Simulation summary

With HSE06, we obtain for InCsF3 (Fm-3m) a calculated direct band gap of 4.26 eV and a calculated fundamental gap including spin–orbit effects of 3.86 eV.
With r2SCAN, we obtain for cesium hexafluoroarsenate (CsAsF6) (R-3) a mean atomic volume of 17.1 Å³/atom.